Computed values

MACE-MPA-0 (machine-learned potential) gives trigonal Hf4Cr2BN [P-3m1] a ΔEf of -0.27 eV per atom.
r2SCAN gives HfTiNbN3 [P-3m1] a ΔEf of -1.70 eV per atom.
PBEsol gives PbSiC2 [P3m1] (P3m1 order with 25% unlike pairs) (remark: doubtful: it includes the strain energy of another functional's geometry) a ΔEf of 0.85 eV per atom.
LDA gives hexagonal TaHfS2Se2 [P-6m2] (remark: doubtful: it includes the strain energy of another functional's geometry) a ΔEf of -1.12 eV per atom.
MACE-MPA-0 (machine-learned potential) predicts that hexagonal Tl3Cl2I [P-6m2] has a ΔEf of -0.99 eV per atom.
PBE gives monoclinic NiZnSSe [Cm] a ΔEf of -0.39 eV per atom.
PBE+D3 gives monoclinic SnGeS2Te2 [Pm] (remark: doubtful: this method may have relaxed the cell to another structure than the given one) a ΔEf of -0.13 eV per atom.
PBEsol predicts that orthorhombic CoNiGeSi [Pmn21] (remark: doubtful: it includes the strain energy of another functional's geometry) has a ΔEf of -0.45 eV per atom.